Calculated properties

Cp adsorbed on Rh(111) was studied in rev-vdW-DF2, where its shortest bond from adsorbate C to surface Rh equals 2.12 Å and its longest C-C bond length within the adsorbate equals 1.48 Å.